Crystal & Space group & System & Method & Theoretical band gap [eV] \\
\hline
MgHg$_5$Se$_4$Te$_2$ & P3m1 & -2% isotropic strain within the (0001) plane & LC-ωPBE & 4.09 \\